First-principles data

[r2SCAN+rVV10 on rescaled rev-vdW-DF2 geometries] outward P diffusion at Mo(110), P coverage 1.8 nm⁻², lowest-energy subsurface site (depth ≤ 2.15 Å) → lowest-energy adsorption site (remark: not checked against measurements; metastable, as a structure with a displaced host atom lies over 1 eV lower; the saddle leads to a state with a displaced host atom; not the effective barrier, as the route passes a lower minimum that would trap the atom): saddle-point energy relative to the initial site, ZPE not included = 0.01 eV